Cr2WMoN4 (No. 8) was studied in RPBE, where its calculated band gap Eg equals 0.0 eV.